Q: What does r²SCAN give for Hf₂ZrMn [P4/mmm, No. 123]?
A: The magnitude of CQ(Zr) is 12.1 MHz, the Zr NQR frequency ν_NQR (highest line) is 3.62 MHz, the EFG Vzz (Mn) is -0.99 ×10²¹ V/m², the Mn quadrupolar asymmetry parameter ηQ is 0.00, the magnitude of CQ(Mn) is 7.94 MHz and the Mn NQR frequency ν_NQR (highest line) is 2.38 MHz.

Q: What does r2SCAN+rVV10 give for C₈H₆O₂N₂S₄ [P-1, No. 2]?
A: The magnitude of CQ(N) is 2.97 MHz and the N NQR frequency ν_NQR (highest line) is 2.32 MHz.

Task: estimate the r2SCAN+rVV10 result for BaEuZnTe₃ [Cmcm, No. 63].
Answer: magnitude of CQ(Eu) 20.6 MHz, Eu NQR frequency ν_NQR (highest line) 5.55 MHz, EFG Vzz (Zn) -3.28 ×10²¹ V/m², Zn quadrupolar asymmetry parameter ηQ 0.58, magnitude of CQ(Zn) 9.67 MHz and Zn NQR frequency ν_NQR (highest line) 2.74 MHz

Task: estimate the r²SCAN result for SrIr₂GaSn [P4/nmm, No. 129].
Answer: magnitude of CQ(Ga) 8.53 MHz, Ga NQR frequency ν_NQR (highest line) 4.26 MHz, EFG Vzz (Sn) -5.49 ×10²¹ V/m² and Sn quadrupolar asymmetry parameter ηQ 0.00

Task: estimate the r²SCAN result for MgPd₁₄In [P4/mmm, No. 123].
Answer: magnitude of CQ(In) 9.53 MHz and In NQR frequency ν_NQR (highest line) 1.59 MHz

Q: What does r²SCAN give for LaSc₃Fe [Pm-3m, No. 221]?
A: The magnitude of CQ(Sc) is 30.0 MHz, the Sc NQR frequency ν_NQR (highest line) is 6.43 MHz and the EFG Vzz (Fe) is 0.01 ×10²¹ V/m².

Task: estimate the r²SCAN result for LaBi₂O₄Te [P4/mmm, No. 123].
Answer: magnitude of CQ(Bi) 213 MHz, Bi NQR frequency ν_NQR (highest line) 35.5 MHz, EFG Vzz (O) 7.50 ×10²¹ V/m², O quadrupolar asymmetry parameter ηQ 0.94, magnitude of CQ(O) 4.64 MHz and O NQR frequency ν_NQR (highest line) 1.24 MHz

Q: What does r²SCAN give for CaLa₄Co [P2₁/m, No. 11]?
A: The magnitude of CQ(Co) is 44.4 MHz and the Co NQR frequency ν_NQR (highest line) is 9.51 MHz.